First-principles data

PBEsol gives SrPtO3 (Cmcm) an effective mass of electrons of 1.22 m_0.

HSE06 predicts that In2AlP2As (Cm) has an effective mass of electrons of 0.11 m_0.

HISS gives Al4N3P (Pm) an effective mass of electrons of 0.29 m_0.

r²SCAN gives CdHgZn2S4 (Cm) an effective mass of electrons of 0.15 m_0.

HSE06 predicts that Zn2SiO4 (zinc orthosilicate) (I-42m) has an effective mass of electrons of 0.38 m_0.

MS2 predicts that LiO4Cl (I-42m) has an effective mass of electrons of 0.66 m_0.

PBEsol predicts that Ba2Ca2As2O (I4/mmm) has an effective mass of electrons of 0.14 m_0.

r²SCAN gives Sr2YAgS4 (P2/m) an effective mass of electrons of 0.50 m_0.

PBEsol gives Mg4SbAs7 (P1) an effective mass of electrons of 0.45 m_0.

r²SCAN gives CaFeOS (P21) (remark: doubtful) an effective mass of electrons of 3.03 m_0.

PBEsol+D4 predicts that CsBrCl2 (P63/mmc) has an effective mass of electrons of 1.53 m_0.

PBEsol gives KRb2YI6 (R-3) (remark: doubtful) an effective mass of electrons of 2.26 m_0.

AM05+SOC predicts that AgCuCo2O4 (P-6m2) (remark: doubtful: the gap is so narrow that the bands may be inverted) has an effective mass of electrons of 0.57 m_0.

LDA gives CaZrO3 (R3c) an effective mass of electrons of 1.99 m_0.

LDA (VWN) predicts that KNbO2 (R3m) has an effective mass of electrons of 1.03 m_0.

PBEsol predicts that YGaCO (R-3m) has an effective mass of electrons of 0.53 m_0.